- CH$_{7}$F$_{5}$N$_{6}$O$_{2}$S (P$\bar{1}$), at a pressure of 2 GPa: HSE06+D3(BJ) electron effective mass m* 6.77 m₀
- Ir$_{3}$Pt$_{2}$Al$_{5}$ (P4/mmm), -2% (001) biaxial strain: OFR2 density of states N(E) averaged over approximately E$_{F}$ ± 0.2 eV 0.252 states/eV per atom, strain energy per atom 9.444 meV/atom, average in-plane stress (tensile positive) -5.591 GPa
- Ni5FeCo4 (P4/mmm): MEAM (force field) (remark: without LO-TO splitting) top zone-centre optical mode 298 cm^-1
- stibnite Sb2S3 (Pnma), +0.75% shear strain between [001] and [010]: r2SCAN+rVV10 electron effective mass m* 0.40 m₀
- Li$_{2}$TlGaSe$_{4}$ (I$\bar{4}$2m), [001], [110] shear strain component = +3%: r²SCAN calculated bandgap 1.01 eV
- PbTl$_{2}$Se$_{2}$O$_{8}$ (R$\bar{3}$m): r²SCAN (remark: doubtful: two programs disagree under PBEsol) hole eff. mass (directional harmonic avg.) 2.482 m₀
- InGaAl5As7 (R3m): HSE K$_{0}$ 72 GPa
- Ca$_{2}$Pd$_{4}$AgSb$_{3}$ (P$\bar{4}$m2): HSE (remark: doubtful: it includes the strain energy of another functional's geometry) heat of formation -0.80 eV atom⁻¹
- WMn$_{4}$ (I4/m): BEEF-vdW (remark: doubtful: it includes the strain energy of another functional's geometry) heat of formation 0.12 eV atom⁻¹
- Ca$_{2}$AlBiO$_{6}$ (I4/m): GGA-PBEsol electron effective mass m* 0.37 m₀
- C$_{4}$Br$_{4}$S$_{3}$ (P$\bar{1}$): HISS+SOC (remark: doubtful) hole eff. mass (directional harmonic avg.) 1.960 m₀
- Sc$_{5}$SeO$_{4}$ (R$\bar{3}$m): MACE-MPA-0 (machine-learned potential) elastic constant C$_{44}$ 87.98 GPa, ν$_{H}$ 0.273, longitudinal sound velocity v$_{l}$ (polycrystalline) 7.797 km/s, shear sound speed (polycrystalline) 4.356 km/s, Debye temperature from elastic constants 616.5 K